Calculated properties

At the DFT-PBEsol level, Ag2RhTi in I4/mmm shows a lowest zone-centre optic mode frequency (negative when imaginary) of 78.74 cm-1.

At the MACE-MPA-0 (machine-learned potential) level, Pt4SrO8 in R-3m (fixed SrNi4O8 cell) shows a lowest zone-centre optic mode frequency (negative when imaginary) of -108.5 cm-1.

At the DFT-r2SCAN level, NbPd2Pt in P4/mmm shows a lowest zone-centre optic mode frequency (negative when imaginary) of 116.8 cm-1.

According to PET-OMat-S+D3(BJ) (machine-learned potential), InScGaN3 in Imm2 has a lowest zone-centre optic mode frequency (negative when imaginary) of -102.6 cm-1.